tetragonal HfO2 / PET-OMat-S (machine-learned potential) / lowest optical phonon at the zone centre (negative if imaginary): 54.53 cm⁻¹